Mg2InBi (space group P4/mmm) by TM -> DOS near EF (about ±0.4 eV) 0.404 states/eV per atom
chromium gallium carbide MAX phase by r2SCAN meta-GGA -> DOS near EF (about ±0.4 eV) 0.814 states/eV per atom
Ga4Al4N7As (space group Cm), point defect Hg_{Al} (site 3 of 4), doped with 25% mercury by DFT (PBEsol) (remark: doubtful: the k-mesh, or the interpolation on it, may be too coarse) -> DOS near EF (about ±0.4 eV) 0.164 states/eV per atom
CrTiHfN3 (space group P3m1), neutral point defect V_{Hf}, calculated in a cell of 24 atoms by DFT (PBEsol) (remark: not the ground state) -> DOS near EF (about ±0.4 eV) 0.348 states/eV per atom, spin polarization near the Fermi level 2.69 %, largest local magnetic moment (spin contribution) 2.001 μB
PtAu3In2 (space group C2/m), neutral Au vacancy (12-fold site), 36-atom cell by r2SCAN-L -> DOS near EF (about ±0.4 eV) 0.335 states/eV per atom
Pd12In3Sb (space group P4/mmm) by HISS -> DOS near EF (about ±0.4 eV) 0.322 states/eV per atom
La5AgSn2 (space group I4/mmm) by r2SCAN meta-GGA -> DOS near EF (about ±0.4 eV) 1.024 states/eV per atom
SrCoO2Br (space group Cmcm), neutral point defect V_{O}, calculated in a cell of 30 atoms by DFT (PBEsol) -> DOS near EF (about ±0.4 eV) 0.428 states/eV per atom, spin polarization near the Fermi level -90.73 %, total magnetic moment per cell 12 μB, largest local magnetic moment (spin contribution) 1.680 μB